{"formula": "CH3CH2CH3(ads) → CH3CH2CH2(ads) + H(ads) on the Rh(100) surface", "xc": "harmonic transition-state theory on RPBE//rev-vdW-DF2", "remark": "the reactant is unbound in this method, so this means little", "log10 of the forward rate constant in s⁻¹ (200 °C)": 5.9, "log10 of the forward rate constant in s⁻¹ (300 °C)": 6.9, "log10 of the forward rate constant in s⁻¹ (400 °C)": 7.7}
{"formula": "surface reaction SiH3Cl(ad) → SiH2Cl(ad) + H(ad) on the Si termination of C54-TiSi2(111) in the presence of 15.4 preadsorbed F atoms per nm²", "case": "A = 1.36 nm²", "xc": "harmonic transition-state theory on RPBE//rev-vdW-DF2", "remark": "the surface itself rearranges; the layer rearranges into a lower form than its reference; the layer has a lower arrangement that the search missed; the barrier may be too high, as the path starts above the reactants' lowest state; counts from the reactant's rearranged layer; the top may be too high, as its layer is in a higher form than the reactant's; may include a further rebuilding of the surface", "log10 of the forward rate constant in s⁻¹ (200 °C)": -22.1, "log10 of the forward rate constant in s⁻¹ (300 °C)": -16.4, "log10 of the forward rate constant in s⁻¹ (400 °C)": -12.4}
{"formula": "the reaction Hf(N(CH3)2)3(NH3)* → Hf(HN(CH3)2)(N(CH3)2)2(NH2)* on Hf/N-terminated HfN(100)", "xc": "harmonic transition-state theory on r2SCAN+rVV10//rev-vdW-DF2", "remark": "the same calculation in rev-vdW-DF2 missed its lab check on barriers", "log10 of the forward rate constant in s⁻¹ (200 °C)": 4.7, "log10 of the forward rate constant in s⁻¹ (300 °C)": 6.3, "log10 of the forward rate constant in s⁻¹ (400 °C)": 7.4, "log10 of the backward rate constant in s⁻¹ (300 °C)": 0.6}
{"formula": "reaction MoO2(acac)2* + H* → MoO2(acac)* + Hacac* on Mo(321)", "case": "Hacac: acetylacetone (enol), acac: acetylacetonate", "xc": "harmonic transition-state theory on optB88-vdW//rev-vdW-DF2", "remark": "the same calculation in rev-vdW-DF2 missed its lab check on barriers; a lower path, on which other bonds change too, may exist; the barrier may be far too high, as the path may not begin at the reactant's lowest pose; only an estimate, as no saddle converged", "log10 of the forward rate constant in s⁻¹ (200 °C, per site at unit coverages)": -7.3, "log10 of the forward rate constant in s⁻¹ (300 °C, per site at unit coverages)": -3.7, "log10 of the forward rate constant in s⁻¹ (400 °C, per site at unit coverages)": -1.1, "log10 of the backward rate constant in s⁻¹ (300 °C, per site at unit coverages)": -6.1}
{"formula": "the reaction Ti(N(CH3)2)2Cl2* → Ti(CH3NCH2)(N(CH3)2)Cl2* + H* on Al-terminated γ-TiAl(110) precovered with 3.7 CH3CH(CH2)CH3 per nm²", "case": "1.37 nm² cell", "xc": "harmonic transition-state theory on r2SCAN+rVV10//rev-vdW-DF2", "remark": "the same calculation in rev-vdW-DF2 missed its lab check on clean surfaces' barriers; the surface itself rearranges; the barrier may be too high, as the path starts above the reactants' lowest state; the energy of spin polarization is rev-vdW-DF2's; the layer rearranges into a higher form than its reference, and a lower one may exist; may include a further rebuilding of the surface; the slab's lower magnetic state isn't used; may be too fast, as any rise to the separated fragments isn't counted", "log10 of the forward rate constant in s⁻¹ (200 °C)": -9.0, "log10 of the forward rate constant in s⁻¹ (300 °C)": -5.3, "log10 of the forward rate constant in s⁻¹ (400 °C)": -2.7}
{"formula": "reaction Co(tmeda)(C2H4)* → Co(C2H4)* + tmeda* on Co(0001)", "case": "tmeda: tetramethylethylenediamine", "xc": "harmonic transition-state theory on optB88-vdW//rev-vdW-DF2", "remark": "the same calculation in rev-vdW-DF2 missed its lab check on barriers; the barrier may be too low, as DFT didn't follow the whole path", "log10 of the forward rate constant in s⁻¹ (200 °C)": 1.6, "log10 of the forward rate constant in s⁻¹ (300 °C)": 3.6, "log10 of the forward rate constant in s⁻¹ (400 °C)": 5.0, "log10 of the backward rate constant in s⁻¹ (300 °C, per site at unit coverages)": 3.8}
{"formula": "the reaction CH2NH2* → CH2NH* + H* on Al-terminated D023-ZrAl3(110)", "xc": "harmonic transition-state theory on RPBE//rev-vdW-DF2", "log10 of the forward rate constant in s⁻¹ (200 °C)": -2.2, "log10 of the forward rate constant in s⁻¹ (300 °C)": 0.4, "log10 of the forward rate constant in s⁻¹ (400 °C)": 2.3, "log10 of the backward rate constant in s⁻¹ (300 °C, per site at unit coverages)": 3.5}
{"formula": "transfer of one hydrogen atom from HCOOH* to the surface, leaving HCOO*, on Ru(10-15) initially covered with 1.8 EtCp groups/nm²", "case": "A = 1.69 nm²", "xc": "harmonic transition-state theory on optB88-vdW//rev-vdW-DF2", "remark": "the same calculation in rev-vdW-DF2 missed its lab check on clean surfaces' barriers; an adsorbed state may be short-lived", "log10 of the forward rate constant in s⁻¹ (200 °C)": 10.5, "log10 of the forward rate constant in s⁻¹ (300 °C)": 11.1, "log10 of the forward rate constant in s⁻¹ (400 °C)": 11.4}
{"formula": "elementary step Ta(CH3)3Cl2* → Ta(CH3)3Cl* + Cl* on the Si termination of TaSi2(10-12) at 6.5 nm⁻² I precoverage", "case": "A = 1.53 nm²", "xc": "harmonic transition-state theory on optB88-vdW//rev-vdW-DF2", "remark": "the same calculation in rev-vdW-DF2 missed its lab check on clean surfaces' barriers; the surface itself rearranges; an adsorbed state may be short-lived; the saddle has no imaginary mode on a rigid slab; the layer rearranges into a higher form than its reference, and a lower one may exist; the search may have missed a lower arrangement of the layer; the saddle is mainly another motion than the bond's breaking; may be too fast, as any rise to the separated fragments isn't counted", "log10 of the forward rate constant in s⁻¹ (200 °C)": -9.7, "log10 of the forward rate constant in s⁻¹ (300 °C)": -6.2, "log10 of the forward rate constant in s⁻¹ (400 °C)": -3.9}
{"formula": "Al(acac)(CH3)(ads) → Al(acac)(ads) + CH3(ads) on Pt(111)", "case": "acac: acetylacetonate", "xc": "harmonic transition-state theory on optB88-vdW//rev-vdW-DF2", "remark": "the same calculation in rev-vdW-DF2 missed its lab check on barriers", "log10 of the forward rate constant in s⁻¹ (200 °C)": 11.8, "log10 of the forward rate constant in s⁻¹ (300 °C)": 12.0, "log10 of the forward rate constant in s⁻¹ (400 °C)": 12.1, "log10 of the backward rate constant in s⁻¹ (300 °C, per site at unit coverages)": 8.1}
{"formula": "reaction Ni(CH2CHCH2)(Cp)* → Ni(cyclo[CCHCHCHCH])(CH2CHCH2)* + H* on Si-terminated NiSi2(111) precovered with 7.8 Cl per nm²", "case": "A = 1.15 nm²", "xc": "harmonic transition-state theory on optB88-vdW//rev-vdW-DF2", "remark": "the same calculation in rev-vdW-DF2 missed its lab check on clean surfaces' barriers; the surface itself rearranges; the layer rearranges into a higher form than its reference, and a lower one may exist; a lower path may have been missed; may be too fast, as any rise to the separated fragments isn't counted", "log10 of the forward rate constant in s⁻¹ (200 °C)": -11.3, "log10 of the forward rate constant in s⁻¹ (300 °C)": -7.3, "log10 of the forward rate constant in s⁻¹ (400 °C)": -4.5, "log10 of the reaction probability per collision from the gas (300 °C, if the layer doesn't block it)": -17.4}
{"formula": "Al(CH3)2F* → Al(CH3)F* + CH3* on Al/Ru-terminated RuAl(110)", "xc": "harmonic transition-state theory on rev-vdW-DF2", "remark": "this method missed its lab check on barriers", "log10 of the forward rate constant in s⁻¹ (200 °C)": 12.4, "log10 of the forward rate constant in s⁻¹ (300 °C)": 12.4, "log10 of the forward rate constant in s⁻¹ (400 °C)": 12.4, "log10 of the backward rate constant in s⁻¹ (300 °C, per site at unit coverages)": 10.8, "log10 of the reaction probability per collision from the gas (300 °C)": 0.0}
{"formula": "reaction Co(acac)2* → Co(CH3C(O)CHC(CH2)O)(acac)* + H* on Si-terminated CoSi2(111) precovered with 6.1 Co per nm²", "case": "1.49 nm² cell, acac: acetylacetonate", "xc": "harmonic transition-state theory on optB88-vdW//rev-vdW-DF2", "remark": "the same calculation in rev-vdW-DF2 missed its lab check on clean surfaces' barriers; may be too fast, as any rise to the separated fragments isn't counted", "log10 of the forward rate constant in s⁻¹ (200 °C)": 5.9, "log10 of the forward rate constant in s⁻¹ (300 °C)": 6.9, "log10 of the forward rate constant in s⁻¹ (400 °C)": 7.7, "log10 of the reaction probability per collision from the gas (300 °C)": 0.0}
{"formula": "the reaction Ir(CH2CHCH2)(CO)3* → Ir(CH2CHCH)(CO)3* + H* on Ir(111) precovered with 5.6 CO per nm²", "case": "1.61 nm² cell", "xc": "harmonic transition-state theory on rev-vdW-DF2", "remark": "this method missed its lab check on clean surfaces' barriers; a bond is so stretched that an adsorbate may be little more than its pieces; a ligand is bound by another atom than usual; an adsorbed state may be short-lived; the barrier may be far too high, as the path may not begin at the reactant's lowest pose; may be too fast, as any rise to the separated fragments isn't counted", "log10 of the forward rate constant in s⁻¹ (200 °C)": 4.9, "log10 of the forward rate constant in s⁻¹ (300 °C)": 6.3, "log10 of the forward rate constant in s⁻¹ (400 °C)": 7.2}
{"formula": "SiH3Cl(ads) → SiH2Cl(ads) + H(ads) on iPr-dad-precovered (0.6 nm⁻²) Co/Si-terminated CoSi(100)", "case": "1.56 nm² cell, iPr-dad: 1,4-diisopropyl-1,4-diazabutadiene", "xc": "harmonic transition-state theory on RPBE//rev-vdW-DF2", "remark": "it may split as it lands", "log10 of the forward rate constant in s⁻¹ (200 °C)": 10.3, "log10 of the forward rate constant in s⁻¹ (300 °C)": 10.9, "log10 of the forward rate constant in s⁻¹ (400 °C)": 11.3}
{"formula": "dissociation of adsorbed NiCl2 into adsorbed NiCl and Cl on Ni/Si-terminated NiSi(111) with 5.2 preadsorbed I atoms per nm²", "case": "A = 1.16 nm²", "xc": "harmonic transition-state theory on RPBE//rev-vdW-DF2", "remark": "the layer rearranges into a higher form than its reference, and a lower one may exist; it may split as it lands; the barrier may be too high, as the path starts above the reactants' lowest state; the saddle has no imaginary mode on a rigid slab; the saddle is mainly another motion than the bond's breaking", "log10 of the forward rate constant in s⁻¹ (200 °C)": 8.5, "log10 of the forward rate constant in s⁻¹ (300 °C)": 9.2, "log10 of the forward rate constant in s⁻¹ (400 °C)": 9.8}